First-principles data

When Sc4Al3N7 in R3m, no. 160 is calculated with SCAN (remark: doubtful: it includes the strain energy of another functional's geometry), the energy difference ΔE with respect to the R-3m arrangement having 29% dissimilar-atom pairs is 0.262 meV atom⁻¹.